Simulation summary

* Sn3Pd4MgCa2 (P-4m2): r2SCAN unscreened Drude plasma frequency ħω_p 4.94 eV, minimum principal-axis bare plasma energy ħω_p,min 4.24 eV, energy of the lowest plasmon mode 11.61 eV, −ε′/ε″ (633 nm) 1.2, solar absorptance at zero transmittance 32 %, VLT (10 nm film) 49 %
* Zn5CuTi2 (I4/mmm): r2SCAN average Bader volume of Ti 12.1 Å³, average Bader volume of Cu 13.4 Å³, average Bader volume of Zn 15.2 Å³
* ω-iron: r2SCAN ω_p 6.75 eV, rms electron group velocity at E_F 5.67 ×10⁵ m/s, product of resistivity and mean free path 7.61 ×10⁻¹⁶ Ω m², lowest Drude plasma frequency 6.35 eV, maximum plasma frequency 7.48 eV, resistivity scaling figure of merit ρλ for the best axis 6.31 ×10⁻¹⁶ Ω m²; vs measured: Fe (Im-3m): plasma energy 4.1 eV
* Ga2Pt4ScY (P-6m2): r2SCAN formation energy -1.1 eV atom⁻¹
* PdPuOTe2 (P4/nmm): r2SCAN minimum Pu–O interatomic distance 2.33 Å, minimum Pd–Te interatomic distance 2.64 Å
* CdRuCl6 (C2/m), 99Ru Mössbauer spectrum: r2SCAN+rVV10 isomer shift at Ru nuclei with respect to a metallic Ru absorber -0.37 mm/s, signed quadrupole coupling constant (QCC) of Ru -1.62 mm/s, electric field gradient V_zz at Ru -20.8 ×10²¹ V/m², Ru quadrupolar asymmetry parameter η_Q 0.00
* EuZrS3 (Pnma): r2SCAN unscreened Drude plasma frequency ħω_p 0.48 eV, minimum principal-axis bare plasma energy ħω_p,min 0.14 eV, energy of the lowest plasmon mode 17.93 eV, solar absorptance at zero transmittance 74 %, VLT (10 nm film) 72 %, bandwidth of hyperbolic dispersion 0.00 eV
* RhCo5S8 (F-43m): r2SCAN average Bader charge of Co 0.79 e, average Bader charge of Rh 0.43 e, average Bader charge of S -0.54 e
* FeZn4Se5 (R3m): r2SCAN minimum Fe–Se interatomic distance 2.45 Å, minimum Zn–Se interatomic distance 2.45 Å
* Bi4In2SrBa2 (C2/m): r2SCAN+rVV10 average Bader volume of Ba 30.7 Å³, average Bader volume of Sr 20.7 Å³, average Bader volume of In 28.1 Å³, average Bader volume of Bi 46.3 Å³
* Tl2Eu (P63/mmc): r2SCAN+U average on-site plus induced spin moment μ_s per Eu 7.08 μB
* DyNiSO7H3 (Pnma): r2SCAN+U separation of the two highest valence bands in the VBM spin channel 0.00 eV